Simulation summary

At the HSE06 on r²SCAN geometries level, the 36 In atoms in a-In-Ga-O (cation ratio In:Ga = 1:1) (defect-free, melt-quenched sample 5) (remark: such values missed their lab check, which had only other elements; a learned potential made the glass) shows a mean size of the quadrupole coupling C_Q of ¹¹⁵In (over all) of 203 MHz, a mean size of the quadrupole coupling C_Q of ¹¹⁵In (over the 20 bonded to 5 O) of 203 MHz and a mean size of the quadrupole coupling C_Q of ¹¹⁵In (over the 15 bonded to 6 O) of 201 MHz.

According to DFT (r2SCAN), the 60 In atoms in a-In-Zn-O (cation ratio In:Zn = 5:1) (defect-free, melt-quenched sample 3) (remark: such values missed their lab check, which had only other elements; a learned potential made the glass) has a mean size of the quadrupole coupling C_Q of ¹¹⁵In (over all) of 210 MHz, a mean size of the quadrupole coupling C_Q of ¹¹⁵In (over the 28 bonded to 5 O) of 213 MHz and a mean size of the quadrupole coupling C_Q of ¹¹⁵In (over the 30 bonded to 6 O) of 203 MHz.

According to DFT (r2SCAN), a-In–Ga–Zn–O with cation ratio In:Ga:Zn = 2:1:3 (free of defects) (remark: such values missed their lab check, which had only other elements; a learned potential made the glass) has a mean size of the quadrupole coupling C_Q of ¹¹⁵In (mean over 7 quenched samples) of 201 MHz, a mean size of the quadrupole coupling C_Q of ¹¹⁵In (lowest of 7 quenched samples) of 181 MHz, a mean size of the quadrupole coupling C_Q of ¹¹⁵In (highest of 7 quenched samples) of 226 MHz and a scatter (1σ) of the mean size of the quadrupole coupling C_Q of ¹¹⁵In (over 7 quenched samples) of 15 MHz.